First-principles data

Calculations on Cu substituting for Co at the coincidence interface of Si-terminated CoSi2(111) with Ta-terminated WC-type TaN(0001) (solute coverage 1 atom per 0.86 nm², 7:12 coincidence cell, 10.9° rotation, TaN strained -2.2% and -2.2%) with r²SCAN (remark: not checked against measurements; an idealized interface, with no sites tried inside the TaN; the conductor would break within itself first) yield a free-surface segregation energy from a substitutional site in bulk CoSi2 (negative if bound) (solute on the TaN fracture surface) of 0.45 eV.